HSE06 predicts that magnesium zinc beryllium selenide (MgZnBe2Se4) in I-4 (remark: doubtful: it includes the strain energy of another functional's geometry) has a ΔH_mix relative to MgBeSe2 (I-42d) and ZnBeSe2 (I-42d) of 4.856 meV atom⁻¹.